According to PBEsol, Rb$_{2}$Zn$_{2}$OSe$_{2}$ in C2/m (uniaxial strain ∥ [100]: +2%, transverse dimensions constant) has a computed minimum direct band gap of 1.773 eV.

At the sX-LDA level, Ga$_{2}$Se$_{3}$ in Cmc2$_{1}$ shows a computed bandgap energy of 1.29 eV. In experiments on Ga2Se3 (phase not stated), the band gap is 2.0 eV.

According to r²SCAN, Mg$_{2}$Cd$_{4}$Se$_{5}$Te in P3m1 has a formation enthalpy of -0.94 eV per atom.

At the r²SCAN level, PbGe$_{3}$ in I-42d shows a formation enthalpy of 0.14 eV per atom.